Q: What does r²SCAN+rVV10 give for the reaction O-H* + BH3 → O-BH2* + H2 (first ligand exchange) on OH-terminated α-cristobalite SiO2(101) with 4.9 OH nm⁻² as single silanols (periodic cell with a 1.63 nm² cross section)?
A: The highest occupied level of the slab relative to the vacuum level after the reaction and removal of any gaseous product is -7.72 eV, the slab LUMO energy relative to vacuum after the reaction step (any gaseous product removed) is -1.60 eV and the difference in surface-normal dipole per cell, reacted surface without any gaseous product minus the step's starting surface (positive towards the vacuum) is -0.03 e Å.